Simulation summary

| formula | space group | theory | mean bond length between the Se site and its 3 nearest neighbours [Å] |
|---|---|---|---|
| PdSeBr | C2/m | r2SCAN+rVV10 | 2.411 |